First-principles data

Crystal, System, Functional, Bader charge on Al for defect charge state q = +3 [e]
B-Ta2O5, Al_i center, r2SCAN, 2.60